First-principles data

r2SCAN+U+rVV10 predicts that Mg3VBr8 [R-3m, No. 166] has an E_f of -1.58 eV per atom.
DFT (r2SCAN) gives Mg2Pd9Au [P4/mmm] a plasma energy of 4.75 eV, an RMS Fermi velocity of 3.81 ×10⁵ m/s, a ρλ of 10.7 ×10⁻¹⁶ Ω m², a smallest intraband plasma frequency of 4.52 eV, a plasma frequency along the direction where it is highest of 4.86 eV and a product of resistivity and electron mean free path along the most favourable axis of 10.3 ×10⁻¹⁶ Ω m².
DFT (r2SCAN) predicts that Sr2Pd4Bi3 [Cmce, No. 64] has an Im ε_inter at ħω = 0.5 eV of 76, an Im ε_inter at ħω = 0.75 eV of 42, an Im ε_inter at ħω = 1 eV of 30, an Im ε_inter at ħω = 1.25 eV of 20, an Im ε_inter at ħω = 1.5 eV of 19 and an Im ε_inter at ħω = 2 eV of 12.
DFT (r2SCAN) gives Sr2Sc2(B2O5)(BO3)2 [P-1, No. 2] a size of the Sc NMR quadrupolar coupling CQ of 9.16 MHz and a maximum scandium nuclear quadrupole resonance (NQR) frequency of 1.84 MHz.
DFT (r2SCAN) gives Cr3C [Pnma, No. 62] a net magnetization of 0.009 T and a spin polarization at the Fermi level of -15 %.
DFT (r2SCAN) predicts that ordered ScSb0.5P0.5 [P6_3/mmc, No. 194] has a per-atom electron population of the occupied P(3p) states of 4.1 and a barycentre of the filled part of the P 3p band referenced to the Fermi energy of -3.04 eV.
hybrid DFT (HSE06) predicts that LaCr4Am3O12 [Pm] has a calculated minimum direct energy gap of 2.81 eV.
DFT (r2SCAN) gives Ca2Ga3 [Fdd2, No. 43] a modulus of rigidity of 33.8 GPa, a Young's modulus of 82.6 GPa, a Poisson's coefficient ν of 0.22, a mass per unit volume of 4.22 g/cm^3, a bulk modulus of 49.7 GPa and a universal elastic anisotropy index of 0.49.